Computed values

monoclinic gallia, Sr(Ga) center, charge 0, spin 1/2, on the Ga site with 6 O at a mean 2.00 Å, about C1 symmetry, nucleus: Sr with 7 O at 2.25 to 2.95 Å, part of the defect, 2.39 Å from the atom with the most spin / DD-PBE0 on HSE06 geometries (remark: a lower, rearranged state exists) / CQ(⁸⁷Sr) 81.0 MHz / net unpaired spin inside the atomic Voronoi polyhedron 0.012 electrons
monoclinic hafnium dioxide (P21/c), F(O)–Sr(Hf) pair, charge 0, spin 1/2, on the O site with 3 Hf at a mean 2.08 Å, about C1 symmetry, nucleus: Sr with 1 F at 2.30 Å and 6 O at 2.31 to 2.47 Å, part of the defect, 2.37 Å from the atom with the most spin / PBEsol on HSE06 geometries (remark: this charge is never the stable one; the sign means little, as η is near 1) / CQ(⁸⁷Sr) -66.3 MHz